First-principles data

Crystal & Space group & Case & Method & Remark & Result \\
\hline
monoclinic hafnium oxide & #14 & Hf-site Ta next to Hf-site Si (Ta$_{Hf}$–Si$_{Hf}$), charge 0, spin 1/2, about C1 symmetry, nucleus: O with 1 Si at 1.67 Å and 2 Hf at 2.13 to 2.18 Å, 1.67 Å from the atom with the most spin & r2SCAN on HSE06 geometries & in a test radical the isotropic part was over 25% off the all-electron value & ¹⁷O A$_{iso}$ -68.5 MHz; electron–nuclear dipolar coupling constant T for ¹⁷O (A∥ = A$_{iso}$ + 2T) -8.76 MHz \\
Q³ α-cristobalite SiO$_2$(101) surface (4.9 SiOH nm⁻²) & - & band of the C-O stretch of O bonded to C and Hf (mixed with the Si-O stretch of O bonded to Hf and Si; the lower in wavenumber of 2 such; one mode per cell) at the reacting site after the step O-HfCl3* + iPrOH → O-HfCl2(OiPr)* + HCl (earlier: HfCl4 binds at O-H and loses Cl as HCl), 1.6 nm² surface cell & rev-vdW-DF2 & the product may have lower forms & mean length of the bonds involved in the stretch 1.427 Å \\